DFT results

At the HSE level, BaCaAg2AsP (C2/m) shows a calculated minimum direct band gap of 0.635 eV. According to DD-RSH-CAM, Sr2IrH5 (I4mm, no. 107) has a calculated minimum direct band gap of 1.606 eV. According to LDA, HfZrSnS6 (Cm, no. 8) (ε_biax = +1% in the (001) plane) has a calculated minimum direct band gap of 0.982 eV. According to PBEsol+D3, Zn2Ge2P3Sb (C2) has a calculated minimum direct band gap of 0.696 eV. At the HSE level, alumina (R-3, no. 148) shows a calculated minimum direct band gap of 7.931 eV. Experimentally, Al2O3 (α (sapphire), R-3c) has a band gap of 8.8 eV. According to r²SCAN, HfZr2SiC4 (P3m1, no. 156) (ε_biax = -1.5% in the (11-20) plane) has a calculated minimum direct band gap of 1.163 eV. At the LDA level, CdInPS (R3m) shows a calculated minimum direct band gap of 0.464 eV. At the r²SCAN level, AgInGeO4 (I-4, no. 82) shows a calculated minimum direct band gap of 1.292 eV. At the evGW0@r2SCAN level, Al5C3N (P6_3mc, no. 186) (ε_biax = -3% in the (10-10) plane) shows a calculated minimum direct band gap of 2.280 eV. At the HSEsol level, La3TaO7 (Cmcm) (on the lattice of Y3TaO7) shows a calculated minimum direct band gap of 5.316 eV. In experiments on unstrained La3TaO7 (orthorhombic weberite, Cmcm), the band gap is 4.6 eV. According to rVV10, BiSbAlS4Br (Cm) (-2.4% biaxial strain in the (001) plane) has a calculated minimum direct band gap of 1.613 eV. According to DD-r2SCANH, AlBiO3 (C2/m, no. 12) (ε_biax = -1% in the (001) plane) has a calculated minimum direct band gap of 4.880 eV.